Computed values

According to r2SCAN ΔSCF, an O atom (neighbours Ga at 1.86 Å (which has 4 O), Zn at 2.04 Å (4 O), Zn at 2.12 Å (4 O), In at 2.34 Å (6 O)) in low-density amorphous InGaZnO4 (4.75 g/cm³) (pristine, quenched model 8) (remark: not checked against measurements; a learned potential made the glass) has an O 1s binding energy relative to the average for oxygen in the defect-free film of -0.22 eV.